At the B3LYP-D4/C-PCM level, the second transition state in the aqueous cleavage of the Si-O bond of Si(NH2)2(OH)-OSiH3 (a cluster model of silicon oxynitride) by water (helped by NH3) (3 further explicit waters, etchant at 1 mol/L, associative path; at this point: H transfer) shows an internuclear distance of the scissile Si–O bond to the leaving group of 1.739 angstrom and an imaginary-mode frequency ν$_{i}$ (magnitude) of 1107 1/cm.
At the DFT (r2SCAN) level, N on O's site near the interface of amorphous Al2O3 on amorphous InGa3Zn2O8 (2.5 Å into the amorphous InGa3Zn2O8 from interface 1, at a site bonded to 2 Ga + 2 Zn) (remark: one site in one model; a metastable level in HSE06; the glass itself may hold the carrier; includes a wider rearrangement of the stack; the same calculation in HSE06 missed its lab check) shows an E(+1/0) − E$_{V}$, with E$_{V}$ of amorphous InGa$_{3}$Zn$_{2}$O$_{8}$ of 0.89 eV.
According to rev-vdW-DF2, the reaction AlCl* → Al* + Cl* on Al/Cu-terminated θ-CuAl2(101) (remark: this method puts whole depositions too far uphill) has a ΔE$_{r}$ (each adsorbed species calculated separately) of -0.01 eV.
At the r²SCAN ΔSCF level, oxygen-site fluorine next to oxygen-site fluorine in cubic scandium(III) oxide (charge 0, atom: F with 4 Sc at 2.06 to 2.66 Å, 1 F at 2.35 Å and 2 O at 2.59 to 2.66 Å, part of the defect) (remark: such values missed their lab check, which had only other elements) shows a F 1s XPS chemical shift vs. F on the O site (q = +1) of -0.76 eV, an initial-state term of ΔE$_{B}$(F 1s) (reference: F on the O site, defect charge +1) of -0.77 eV and a final-state component of the F 1s CLS (vs. F_O with q = +1) of 0.01 eV.
At the hybrid DFT (HSE06) level, an N dangling bond (two Si back-bonds) carrying added H in the interface region of Si$_{3}$N$_{4}$ on polar GaN (a-Si$_{3}$N$_{4}$/GaN(000$\bar{1}$) N-face, interface 2, 3.4 Å into the a-Si$_{3}$N$_{4}$) (remark: one site in one model) shows a net spin magnetic moment in charge state 0 of 0.00 μ_B.
According to PW6B95-D3(BJ)//ωB97X-D3(BJ), the protonolysis reaction In(CH$_{3}$)$_{3}$(g) + CH$_{3}$CH$_{2}$OH(g) → In(CH$_{3}$CH$_{2}$O)(CH$_{3}$)$_{2}$(g) + CH$_{4}$(g) (remark: the same calculation in ωB97M-V missed its lab check on activation energies) has a ΔH‡ (298 K, singlet path, vs. separated reactants) of 32.0 kJ mol⁻¹.
According to one-shot HSE06 on r²SCAN+rVV10 orbitals and geometries, a free-standing ($\bar{1}$11) slab of monoclinic (P21/c) ZrO$_{2}$ with 6 cation layers (bare, with 1 Al-for-Zr and 1 F-for-O substitutions per 44 Å² cell in the outermost cation layer) (remark: the same calculation in r2SCAN+rVV10 missed its lab check) has an E(Al in the given layer) − E(Al at the film center) of -1.070 eV per Al.
According to hybrid DFT (HSE06), Zr on In's site next to interstitial O in bixbyite In2O3 (Ia-3) (charge 0, spin 1/2, on the In site with 6 O at a mean 2.19 Å, about C1 symmetry, nucleus: O with 1 Zr at 2.08 Å, 1 O at 2.09 Å and 2 In at 2.09 to 2.19 Å, 2.09 Å from the atom with the most spin) (remark: this charge is never the stable one) has a ¹⁷O A$_{iso}$ of -78.1 MHz, an anisotropic ¹⁷O hyperfine coupling constant b (A∥ = a + 2b) of -65.2 MHz, a ¹⁷O C$_{Q}$ of -3.90 MHz, an EFG asymmetry parameter η of 0.21, a Voronoi atomic spin population ρ of 0.394 electrons and a net s-electron spin within the atom's projector augmented-wave sphere of 0.012 electrons.
At the rev-vdW-DF2 with HSE06 band edges level, a gold interstitial defect in yttrium aluminum garnet (Y$_{3}$Al$_{5}$O$_{12}$) (each chemical potential set to the energy per atom of the pure element) (remark: a lower state may be missing; not checked against measurements) shows a formation energy for E$_{F}$ in the middle of the band gap of 6.46 eV and a preferred defect charge q with the electron chemical potential at mid-gap of 1 e.
At the hybrid DFT (HSE06) level, Ga-on-Si substitution near the SiO$_{2}$/polar Al$_{0.25}$Ga$_{0.75}$N interfaces (6.0 Å on the a-SiO$_{2}$ side of interface 1, Al$_{0.25}$Ga$_{0.75}$N(0001) metal face, site bonded to 4 O atoms) (remark: one site in one model) shows a net spin magnetic moment in charge state 0 of 1 μ_B, a shortest bond length of the Ga atom, to O, charge state 0 of 1.763 angstrom, an IAO charge on the gallium atom (q = 0) of 1.26 e and a largest atomic Hirshfeld spin population, on O, charge state 0 of 0.66 μ_B.
According to r²SCAN molecular dynamics, the recoil ejection of HfCl from the surface of monoclinic HfO$_{2}$($\bar{1}$11) after chlorination, with terminal and bridging Cl densities of 2.3 and 6.9 per nm² (HfCl (bridging ligands included) given a 15.58 eV kick normal to and out of the surface, 6 Hf-O, 1 Hf-Cl and 1 Cl-Hf bonds to the surface, Hf lying 2.88 Å below the top atom, 1.31 nm² lateral cell, 0 K, one MD run, desorbing fragment = kicked atoms with retained ligands, minus any that broke loose) (remark: may be off, as the trajectory didn't conserve energy well) has a restoring force on the departing fragment at 137.69 fs of 1.89 eV/Å, a restoring force on the departing fragment at 167.68 fs of 1.06 eV/Å, a restoring force on the departing fragment at 203.68 fs of -0.62 eV/Å, a restoring force on the departing fragment at 236.68 fs of 0.43 eV/Å, a restoring force on the departing fragment at 272.68 fs of -0.78 eV/Å and a restoring force on the departing fragment at 308.68 fs of 0.02 eV/Å.
According to HSE06 at r²SCAN's lattice, aluminum-site carbon next to aluminum-site carbon in corundum (aluminium oxide) (charge +4, Ci symmetry, local vibrational mode: the highest of 6, shared by the defect's C and C) (remark: its lab check passed, but had no case like this) has a harmonic vibrational frequency of 1546 1/cm.
At the r²SCAN+rVV10//rev-vdW-DF2 level, BH$_{2}$* on Mo(321) at an acac precoverage of 1.8 nm⁻² (1.67 nm² cell, acac: acetylacetonate) (remark: the same calculation in rev-vdW-DF2 missed its lab check on clean surfaces; the layer has a lower arrangement that the search missed) shows a formation energy referenced to gas-phase BH$_{3}$ and H$_{2}$ of -2.99 eV.
At the ωB97X-D3(BJ) level, gas-phase ligand exchange between WH$_{2}$Br$_{3}$ and AlH$_{3}$ to form WH$_{3}$Br$_{2}$ and AlH$_{2}$Br shows an entropy change of the reaction at 298 K and 1 bar of 11.0 J/(mol K) and a ZPE correction to ΔH$_{rxn}$ of 5.4 kJ mol⁻¹.
According to hybrid DFT (HSE06), V_Ge near the SiO$_{2}$/Ge(001) interface (0.8 Å into the Ge from interface 1, at a site bonded to 2 Ge + 2 O) (remark: one site in one model; shallow levels aren't counted; the defect moves or rebonds away from this site; includes a wider rearrangement of the stack; the carrier is trapped on other atoms nearby) has an equilibrium trap charge state with E$_{F}$ at E$_{v}$ of Ge of 0.00 e and an equilibrium charge state at E$_{F}$ = E$_{C}$ in Ge of -3 e.
According to HSE06 on r²SCAN geometries, an O atom (bonded to 4 In at 2.07 to 2.21 Å) in indium gallium oxide (amorphous, 1 In per 1 Ga) (no defects, quench #7) (remark: such values missed their lab check; a learned potential made the glass) has an electric quadrupole coupling constant C_Q of the O-17 nucleus of 1.90 MHz.